Formula & System & Theory & Remark & log₁₀ k_ub (s⁻¹), upper bound at T = 300 °C and p(N₂) = 100 Pa \\
\hline
gas-phase reaction CH2NCCH → CHCNCH + H & - & a collision-limit estimate on PBE0-D3(BJ) with Lindemann falloff & not checked against measurements & -19.8 \\
gas-phase reaction AlH2(acac) → AlH(acac) + H & acac: acetylacetonate & a collision-limit estimate on PBE0-D3(BJ) with Lindemann falloff & not checked against measurements & -13.5 \\
gas-phase reaction NbF4 → NbF3 + F & - & a collision-limit estimate on CCSD(T)//PBE0-D3(BJ) with Lindemann falloff & not checked against measurements; a ground state's spin is unsure & -32.9 \\
gas-phase reaction CH2ICHO → CH2CHO + I & - & a collision-limit estimate on ωB97M(2)//PBE0-D3(BJ) with Lindemann falloff & not checked against measurements & -3.9 \\